First-principles data

Ga₅P₃As₂ (Imm2), (100) surface plane, film thickness 5.9 Å by HSE => electron affinity 4.71 eV
V₇Co (I4/mmm), (100) surface plane, film thickness 4.1 Å by MACE-MPA-0 (machine-learned potential) => surface energy 2.27 J/m2
Ni₃In (Pm-3m), ruthenium substitutional on indium, 25% Ru doping by HSE => density of states within about 0.4 eV of the Fermi level 0.264 states/eV per atom, spin polarisation near the Fermi level -8.81 %, net spin moment of the cell 10.09 μB, largest spin moment on one atom 2.178 μB
W7Mo5 (Cmmm) by r2SCAN+SOC => density of states within about 0.4 eV of the Fermi level 0.496 states/eV per atom
Ga₆AlBAs₈ (Pm), neutral boron antisite on the arsenic site (site 7 of 8), supercell size: 32 atoms, reference: pure elements by GGA-PBEsol (remark: doubtful) => formation energy 2.50 eV
BaFeSi₃ (I4mm), neutral silicon vacancy (5-fold site), supercell size: 25 atoms, reference: pure elements by HSE (remark: doubtful: it includes the strain energy of another functional's geometry) => formation energy -5.32 eV
WTiO₄ (I-4m2), nitrogen substitutional on oxygen (next to 2 Ti and 1 W), 12.5% N doping by HSE (remark: doubtful: the cells may differ in a second way, such as a distortion that only some of them made, so their differences needn't come from the stated change) => density of states within about 0.4 eV of the Fermi level 0.080 states/eV per atom
NbPt2 (Immm) by r2SCAN+SOC => density of states within about 0.4 eV of the Fermi level 0.545 states/eV per atom
LaAgOSe (P4/nmm), (100) surface plane, film thickness 8.2 Å by HSE => surface energy 0.79 J/m2
TiTaAl (P6₃/mmc), (10-10) surface plane, film thickness 11.8 Å by r²SCAN => mean distance to the nearest neighbour 2.646 Å, distance between the film's outermost nuclei 10.54 Å, shortest distance between two atoms 2.618 Å
rock-salt yttrium bismuthide (Fm-3m) by r²SCAN => volume 31.6 Å³/atom
Au₂CuSn₃ (Cmcm) by r2SCAN+SOC (remark: doubtful: it includes the strain energy of another functional's geometry) => formation energy -0.07 eV/atom
ZrPdTe4 (P-3m1), neutral Te-on-Zr antisite, 24-atom cell, from the pure elements by r2SCAN+rVV10 => formation energy 3.93 eV
CrRu₃ (P6₃/mmc) by r2SCAN+rVV10 => density of states within about 0.4 eV of the Fermi level 0.989 states/eV per atom
Mn2Zr2CGe2 (I4/mmm), (100) surface, 3.8 Å film by GGA-PBEsol => net magnetic moment 0.58 μB/atom
cesium tin fluoride (CsSnF₃) (Pnma) by PET-MAD-S 1.6 (machine-learned potential) => lowest optical phonon at the zone centre (negative if imaginary) 16.50 cm⁻¹
Ta2Se (P4/nmm), Na substituting for Ta (13-fold site), 1 in 16 by rMS-RPBEl => density of states within about 0.4 eV of the Fermi level 0.453 states/eV per atom
Y2VRh3 (R-3m) by LAK => density of states within about 0.4 eV of the Fermi level 0.554 states/eV per atom
SrSbAsO₆ (P312), (11-20) surface plane, film thickness 10.2 Å by PBEsol+D3(BJ) => calculated smallest direct gap 2.522 eV
Au7In6Sb2 (P-3m1) by GGA-PBEsol => volume 22.6 Å³/atom
gamma-tungsten trioxide, palladium substitutional on tungsten (site 1 of 2), 1 out of 8 by GGA-PBEsol (remark: doubtful: the moment doesn't fit the electron count, so bands are partly filled on this k-mesh) => net spin moment of the cell 1.335 μB, largest spin moment on one atom 0.144 μB
Nb₅Ni, (010)-oriented film, thickness ≈ 13 Å, indexed as {110} in the underlying cubic cell by GGA-PBEsol => work function 4.66 eV
SrMg₂InSn (I4mm), (100) surface plane, film thickness 9.3 Å by HISS => calculated band gap 0.00 eV
PtAgO₂ (C2/m), (110) surface plane, film thickness 8.8 Å by r²SCAN => surface energy 1.86 J/m2
BaCaRuAlO₆ (F-43m) by r²SCAN (remark: not the ground state) => volume 11.6 Å³/atom
SrCa₃Zn₂ (P4mm), (110) surface plane, film thickness 7.9 Å by optPBE-vdW (remark: doubtful) => density of states within about 0.2 eV of the Fermi level 0.948 states/eV per atom
MgAlGaTe₄ (C2) by MACE-MPA-0+D3(BJ) (machine-learned potential) => volume 31.8 Å³/atom
Pb₃SnSe₂Te₂ (Cm) by PET-OMat-S (machine-learned potential) => formation energy -0.45 eV/atom
CaMg₂S₃ (Immm), (010) surface plane, film thickness 5.4 Å by PET-OMat-S (machine-learned potential) => surface energy 0.32 J/m2
V₄NiGa (Cmmm) by HISS+SOC => calculated band gap 0.00 eV
SnGe₂Se₂Te (Cmc2₁), (010) surface plane, film thickness 9.1 Å by r²SCAN => surface energy 0.15 J/m2
Ag₃Cu₇ (P4/mmm), (101) surface plane, film thickness 5.6 Å by HSE (remark: doubtful: it includes the strain energy of another functional's geometry) => surface energy 1.18 J/m2